underdense amorphous InGaZnO₄ of density 5.24 g/cm³, In atom (bonded to 5 O at 2.08 to 2.19 Å), quenched, defect-free, sample ID 6 by r²SCAN (remark: such values missed their lab check, which had only other elements; a learned potential made the glass; the sign means little, as η is near 1) => ¹¹⁵In NQCC (C_Q) -231 MHz, asymmetry parameter η of the electric field gradient tensor 0.97